Calculated properties

[r2SCAN+rVV10] PSe (P2_1/c, monoclinic): elastic constant (C11) = 18.5 GPa, elastic constant (C12) = 7.5 GPa, elastic constant (C13) = 6.1 GPa, elastic constant (C22) = 68.5 GPa, elastic constant (C23) = 5.5 GPa, elastic constant (C33) = 19.5 GPa
[r2SCAN] NaLa2BiO6 (P21/c): nearest neighbours (Bi–O) = 2.09 Å, nearest neighbours (Na–O) = 2.32 Å, nearest neighbours (La–O) = 2.38 Å
[r2SCAN] Ni4Rh4Pt (I4/mmm, tetragonal): states at the Fermi level per eV per atom of its element (Ni 3d) = 0.68, states at the Fermi level per eV per atom of its element (Rh 4d) = 0.86, states at the Fermi level per eV per atom of its element (Pt 5d) = 0.41
[r2SCAN shifted to the HSE06 gap] CuCoSnS4 (Imma, orthorhombic): theoretical onset above band gap = 0.10 eV, onset of direct absorption at 10 per μm = 1.74 eV, direct absorption at 589 nm = 27 per μm, efficiency of an ideal solar cell 0.5 μm thick by direct absorption = 29.7 %
[r2SCAN] TiPdBi (I4/mmm): plasma frequency = 5.31 eV, rms Fermi velocity = 5.98 ×10⁵ m/s, resistivity times mean free path = 11.7 ×10⁻¹⁶ Ω m², lowest plasma frequency = 2.78 eV, highest plasma frequency = 6.20 eV, resistivity times mean free path along best axis = 9.07 ×10⁻¹⁶ Ω m²
[r2SCAN+rVV10] C8H3F2NO (P212121): energy of formation = -0.27 eV per atom
[r2SCAN] La8Ag (I4/mmm, tetragonal): interband ε2 (0.5 eV) = 131, interband ε2 (0.75 eV) = 90, interband ε2 (1 eV) = 67, interband ε2 (1.25 eV) = 50, interband ε2 (1.5 eV) = 35, interband ε2 (2 eV) = 22
[r2SCAN] BaAgInSn2 (I4mm, tetragonal): interband ε2 (3 eV) = 13, interband ε2 (5 eV) = 4.9
[r2SCAN+rVV10] CaB2Se6 (Cmce, orthorhombic): mean Bader basin volume (Ca) = 15.5 Å³, mean Bader basin volume (B) = 6.3 Å³, mean Bader basin volume (Se) = 30.5 Å³
[r2SCAN] V2W3Mo2 (C2/m): unscreened plasma energy of free electrons = 6.46 eV, least unscreened plasma energy over polarisations = 5.98 eV, lowest plasmon = 10.89 eV, plasmonic quality −ε1/ε2 at 633 nm = 0.03, sunlight absorbed by an opaque piece = 36 %, daylight through a 10 nm film = 17 %
[r2SCAN+rVV10] Na3LaCe2S6 (C2/m, monoclinic): mean electron mass = 1.40 electron masses
[r2SCAN+rVV10] ordered PtTe1.5Se0.5 (C2/m, monoclinic): unscreened plasma energy of free electrons = 3.21 eV, least unscreened plasma energy over polarisations = 3.12 eV, lowest plasmon = 19.67 eV, plasmonic quality −ε1/ε2 at 633 nm = 0.00, sunlight absorbed by an opaque piece = 40 %, daylight through a 10 nm film = 17 %
[r2SCAN+U] Na3Mg2MoO6 (C2/m, monoclinic): net moment = 0.00 μB per atom
[r2SCAN] ordered AgIn0.5Ga1.5 (R-3m, rhombohedral): mean Bader basin volume (Ag) = 19.4 Å³, mean Bader basin volume (In) = 20.8 Å³, mean Bader basin volume (Ga) = 18.1 Å³
[r2SCAN] PdPt4S8 (R-3m, rhombohedral): unscreened plasma energy of free electrons = 2.65 eV, least unscreened plasma energy over polarisations = 1.88 eV, lowest plasmon = 20.89 eV, sunlight absorbed by an opaque piece = 57 %, daylight through a 10 nm film = 35 %, width of hyperbolic range = 0.00 eV
[r2SCAN] Au2PdSn (P4/mmm, tetragonal): nearest neighbours (Au–Au) = 2.88 Å, nearest neighbours (Pd–Sn) = 2.88 Å